## SnO₂:H (P42/mnm, 3.12% of the O sublattice, [H] = 1.7×10²¹ cm⁻³), neutral dopants in a periodic supercell, undoped r2SCAN lattice parameters, without SOC
HSE06 on r²SCAN geometries results
remark: not checked against measurements
electron–dopant scattering potential (rms matrix element × cell volume) for states 0.82 Å⁻¹ apart and 1.90 eV from the band edge: 210 eV Å³

## SiGe (F-43m) with Sn on 1.56% of the Si sites (3.7×10²⁰ cm⁻³), ordered alloy, periodic array of neutral dopants, at the undoped r2SCAN lattice, no spin-orbit coupling
LAK on r²SCAN geometries results
remark: not checked against measurements
electron–dopant scattering potential (rms matrix element × cell volume) for states 0.57 Å⁻¹ apart and 0.04 eV from the band edge: 21 eV Å³

## Se-substituted InGaZnO₄ (R3m, 2.78% of the O sublattice, 1.4×10²¹ cm⁻³), crystal with Ga and Zn in separate layers, periodic array of neutral dopants, site beside 1 Ga and 3 Zn, at the undoped r2SCAN lattice, site symmetry m, no spin-orbit coupling
DFT (r2SCAN) results
remark: not checked against measurements; another form is close in energy, and other methods may prefer it
electron–dopant scattering potential (rms matrix element × cell volume) for states 0.73 Å⁻¹ apart and 1.51 eV from the band edge: 15 eV Å³

## InGaZnO4 (R3m) with Ge on 25% of the Zn sites (3.1×10²¹ cm⁻³), crystal with Ga and Zn in separate layers, periodic array of neutral dopants, at the undoped r2SCAN lattice, no spin-orbit coupling
HSE06 on r²SCAN geometries results
remark: not checked against measurements
electron–dopant scattering potential (rms matrix element × cell volume) for states 1.12 Å⁻¹ apart and 2.69 eV from the band edge: 67 eV Å³